Crystal & Case & Functional & Remark & Al 2p3/2 binding energy shift relative to the substrate peak [eV] & Al 2p3/2 BE shift from the substrate line (initial-state part only) [eV] & ΔBE_final(Al 2p3/2) vs. substrate peak [eV] \\
\hline
hydroxylated α-Al2O3(0001), with 5.1 terminal OH and 5.1 bridging OH per nm² & surface Al atom (bonded to 4 O, and to O of the adsorbate; 1.6 Å below the adsorbate-free surface's top heavy atom) beside intact adsorbed EtOH, coverage 0.73 per nm² & r2SCAN ΔSCF on r2SCAN+rVV10 geometries & a bond of the surface opens & 0.74 & 0.40 & 0.34 \\
pristine AlN(10$\bar{1}$0) & surface Al atom (bonded to 3 N, and to N of the adsorbate; level with the adsorbate-free surface's top heavy atom; one of 2 alike) beside the adsorbed product of the step N2H4 → NHNH2* + H* (N2H4 dissociates at a bond to H), surface coverage 1.08 nm⁻² & r2SCAN ΔSCF on r2SCAN+rVV10 geometries & its lab check passed, but had no case like this; the product may have lower forms & 0.28 & 0.08 & 0.20 \\